{"compound": "GaSb(001) surface", "space_group": "Pa3̄, no. 205", "system": "7.5 Å slab", "method": "PBE", "surface energy per unit area [J m⁻²]": 0.31}
{"compound": "CaSnO₃(0001) surface", "space_group": "R3̄, no. 148", "system": "20.3 Å slab", "method": "AM05", "remark": "doubtful: it includes the strain energy of another functional's geometry", "surface energy per unit area [J m⁻²]": 0.88}
{"compound": "LiNiO₆I(112̄0) surface", "space_group": "P312, no. 149", "system": "5.0 Å slab", "method": "vdW-DF2", "remark": "doubtful: it includes the strain energy of another functional's geometry", "surface energy per unit area [J m⁻²]": 1.16}
{"compound": "In₂PAs(112̄0) surface", "space_group": "R3m, no. 160", "system": "6.4 Å slab", "method": "PET-OMat-S+D3(BJ) (machine-learned potential)", "surface energy per unit area [J m⁻²]": 0.74}
{"compound": "Al₂PAs(112̄0) surface", "space_group": "R3m, no. 160", "system": "5.9 Å slab", "method": "revPBE", "remark": "doubtful: it includes the strain energy of another functional's geometry", "surface energy per unit area [J m⁻²]": 0.74}
{"compound": "SrGeMoO₆(112̄0) surface", "space_group": "P312, no. 149", "system": "10.3 Å slab", "method": "PBE", "surface energy per unit area [J m⁻²]": 0.59}
{"compound": "Ta2Nb2Mo2C3", "space_group": "C2/m", "system": "(001) surface, 20.9 Å film", "method": "PBEsol", "surface energy per unit area [J m⁻²]": 2.58}
{"compound": "rhombohedral LaOF(0001) surface", "space_group": "R3̄m, no. 166", "system": "20.1 Å slab", "method": "PBEsol+D3(BJ)", "surface energy per unit area [J m⁻²]": 1.31}
{"compound": "θ-TaN", "space_group": "P-6m2", "system": "(11-20) surface, 4.4 Å film", "method": "LDA", "remark": "doubtful: it includes the strain energy of another functional's geometry", "surface energy per unit area [J m⁻²]": 3.95}
{"compound": "Cd2SnO4", "space_group": "Pbam", "system": "(010) surface, 14.9 Å film", "method": "r2SCAN", "remark": "doubtful: it includes the strain energy of another functional's geometry", "surface energy per unit area [J m⁻²]": 1.11}
{"compound": "Ir₂Cu(101) surface", "space_group": "I4/mcm, no. 140", "system": "5.3 Å slab", "method": "PBEsol", "surface energy per unit area [J m⁻²]": 1.88}
{"compound": "WMoSi4", "space_group": "Cmmm", "system": "(010) surface, 15.7 Å film", "method": "PBE", "surface energy per unit area [J m⁻²]": 2.41}
{"compound": "MoP", "space_group": "P63/mmc", "system": "(10-10) surface, 8.3 Å film", "method": "MACE-MPA-0 (machine-learned potential)", "surface energy per unit area [J m⁻²]": 1.65}
{"compound": "SC16 GaAs(001) surface", "system": "3.5 Å slab", "method": "PBE", "surface energy per unit area [J m⁻²]": 0.25, "experiment": "GaAs (zinc-blende, F-43m): surface energy = 0.86 J/m² ((110) face)"}
{"compound": "In₅P₂AsSb₂(010) surface", "space_group": "Cm, no. 8", "system": "8.7 Å slab", "method": "PBEsol", "surface energy per unit area [J m⁻²]": 0.51}
{"compound": "WAs₂(100) surface", "space_group": "C2/m, no. 12", "system": "4.0 Å slab", "method": "PET-OMat-S (machine-learned potential)", "surface energy per unit area [J m⁻²]": 1.07}
{"compound": "cubic ZrN(001) surface", "system": "6.9 Å slab", "method": "LDA", "remark": "doubtful: it includes the strain energy of another functional's geometry", "surface energy per unit area [J m⁻²]": 1.92}
{"compound": "phi-AgIn2", "space_group": "I4/mcm", "system": "(101) surface, 6.5 Å film", "method": "PBEsol", "surface energy per unit area [J m⁻²]": 0.67}
{"compound": "N-melilite (Y₂Si₃N₄O₃)", "system": "(100) surface, 7.6 Å slab", "method": "PBEsol", "surface energy per unit area [J m⁻²]": 2.57}
{"compound": "4H-Au", "space_group": "P63/mmc", "system": "(0001) surface, 16.8 Å film", "method": "MACE-MPA-0 (machine-learned potential)", "surface energy per unit area [J m⁻²]": 0.66, "experiment": "Au (Fm-3m): mean surface energy = 1.41 J/m² (near melting point)"}
{"compound": "PaPt3", "space_group": "P63/mmc", "system": "(0001) surface, 5.0 Å film", "method": "PBEsol", "surface energy per unit area [J m⁻²]": 1.54}
{"compound": "monoclinic InGaO3", "space_group": "C2/m", "system": "(100) surface, 12.7 Å film", "method": "PBEsol", "surface energy per unit area [J m⁻²]": 0.50}
{"compound": "D019 MgCd3", "space_group": "P63/mmc", "system": "(0001) surface, 10.0 Å film", "method": "PBEsol", "surface energy per unit area [J m⁻²]": 0.55}
{"compound": "MgZn3S2Se2", "space_group": "P3m1", "system": "(11-20) surface, 6.0 Å film", "method": "PBEsol+D3(BJ)", "remark": "doubtful: it includes the strain energy of another functional's geometry", "surface energy per unit area [J m⁻²]": 0.73}
{"compound": "YAgSe₂(112̄0) surface", "space_group": "P3m1, no. 156", "system": "4.1 Å slab", "method": "PET-OMAD-S+D3(BJ) (machine-learned potential)", "surface energy per unit area [J m⁻²]": 0.70}
{"compound": "rhombohedral Ni₃C(101̄0) surface", "system": "3.9 Å slab", "method": "PET-OMat-S (machine-learned potential)", "surface energy per unit area [J m⁻²]": 2.25}
{"compound": "InAlB2Sb4", "space_group": "Cm", "system": "(010) surface, 8.1 Å film", "method": "r2SCAN", "remark": "doubtful: it includes the strain energy of another functional's geometry", "surface energy per unit area [J m⁻²]": 0.35}
{"compound": "La3YO6", "space_group": "P3m1", "system": "(11-20) surface, 7.7 Å film", "method": "SevenNet-0+D3(BJ) (machine-learned potential)", "surface energy per unit area [J m⁻²]": 1.22}
{"compound": "D019 Ni₃Sn(0001) surface", "system": "8.5 Å slab", "method": "PBEsol", "remark": "doubtful: it includes the strain energy of another functional's geometry", "surface energy per unit area [J m⁻²]": 1.71}
{"compound": "HfWN2", "space_group": "P-6m2", "system": "(11-20) surface, 7.4 Å film", "method": "PBE", "surface energy per unit area [J m⁻²]": 2.34}
{"compound": "Au₂InSnBi₂(112̄0) surface", "space_group": "R3m, no. 160", "system": "9.4 Å slab", "method": "PBEsol", "surface energy per unit area [J m⁻²]": 0.55}
{"compound": "MoCoSi", "space_group": "F-43m", "system": "(110) surface, 7.8 Å film", "method": "PET-OMat-S (machine-learned potential)", "surface energy per unit area [J m⁻²]": 1.89}